First-principles data

crystal, symmetry, system, theory, electron affinity [eV]
ZrGeO4(010) surface, Cmmm, 6.7 Å thick, PBEsol, 5.71
antifluorite Li2S, Fm-3m, "(110) surface, 10.1 Å film", PBE, 1.97
GeSi2N4(010) surface, P2_1/m, 4.4 Å thick, HSE06, 4.82
ordered Sn0.5Ge0.5N(010) surface, Ima2, 7.8 Å thick, HSE06@PBE, 3.11